First-principles data

Formula	Symmetry	Functional	Remark	Mean electronic relative permittivity
ZnSiO3	Ibam	AM05	doubtful: a label or description may not fit the structure that was computed	2.660